First-principles data

amorphous indium gallium oxide with an atomic In:Ga ratio of 1:2, O atom (bonded to 1 In and 2 Ga; 3.43 Å from the defect) at interstitial H (charge +1; as a hydroxyl; nearest metals Ga at 2.5 Å, In at 2.6 Å, Ga at 2.7 Å, Ga at 2.8 Å and In at 3.2 Å); HSE06 on r2SCAN geometries (remark: such values missed their lab check; a learned potential made the glass); quadrupole coupling C_Q of ¹⁷O 5.56 MHz
Cl_i near the a-Al2O3/a-InGa3Zn2O8 interface, interface 2, 1.3 Å into a-InGa3Zn2O8, bonds to 1 Ga + 1 In + 1 Zn (q = +1) and to 1 Ga + 1 Zn (q = -1); r2SCAN (remark: one site in one model; a metastable level in HSE06; the glass itself may hold the carrier; includes a wider rearrangement of the stack; involves a charge at which the stack's own anions bond to each other; the defect moves or rebonds away from this site; not converged with the cell's size; the same calculation in HSE06 missed its lab check); transition level above valence band of amorphous InGa3Zn2O8 (+1/0) 1.03 eV
amorphous phase of InGaZnO4 (270 K/ps quench), H atom (neighbours Zn at 1.72 Å (which has 3 O), Zn at 1.73 Å (3 O); nearest O at 2.54 and 2.77 Å) at an O vacancy holding one H (charge 0; as H on metal; the missing O was bonded to 1 In, 1 Ga and 2 Zn; nearest metals Ga at 1.8 Å, Zn at 1.9 Å, Zn at 2.2 Å, In at 2.4 Å and Zn at 3.4 Å); HSE06 on r2SCAN geometries (remark: not checked against measurements; a learned potential made the glass; it may ionize in a larger cell; this form is never the stable one in HSE06); isotropic ¹H hyperfine coupling 97 MHz; principal ¹H hyperfine value (smallest in size) 93.0 MHz; principal ¹H hyperfine value (middle in size) 95.0 MHz; principal ¹H hyperfine value (largest in size) 104 MHz
fivefold site of GaF3(01-12), reaction Ga(dmae)3* → Ga vacancy + Ga(dmae)3(g) (dmae = 2-dimethylaminoethoxide) at a top Ga atom (originally bonded to 5 F), surface area of 2.01 nm² per cell; ωB97M-V//r2SCAN+rVV10 (remark: not checked against measurements; a state may be metastable); desorption energy of the etch product 6.60 eV